Q: What does r2SCAN+U give for LiFeSi2O6 in P43?
A: The density ρ is 2.61 g/cc and the signed distance to the hull of all other phases (positive above) is 51 meV/atom.